[PET-OMat-S+D3(BJ) (machine-learned potential)] GeTe2 (germanium ditelluride) (Fdd2), +3% biaxial strain in (001), no Poisson relaxation: strain-induced change in total energy = 6.892 meV atom⁻¹, mean in-plane stress (negative in compression) = 0.978 GPa
[DFT-PBEsol] AgCuAl2O4 (P-6m2), -3.6% biaxial strain in (0001), no Poisson relaxation: strain-induced change in total energy = 36.87 meV atom⁻¹, mean in-plane stress (negative in compression) = -16.64 GPa